{"compound": "baddeleyite-type HfO₂", "system": "Nb–Y complex (Nb(Hf)–Y(Hf)), charge -1, spin 1/2, about C1 symmetry, nucleus: O with 1 Hf at 2.01 Å, 1 Nb at 2.02 Å and 1 Y at 2.27 Å, 2.02 Å from the atom with the most spin", "method": "r2SCAN on HSE06 geometries", "remark": "in a test radical the isotropic part was over 25% off the all-electron value", "a_iso(¹⁷O) [MHz]": -0.62, "electron–nuclear dipolar coupling constant T for ¹⁷O (A∥ = A_iso + 2T) [MHz]": -4.51}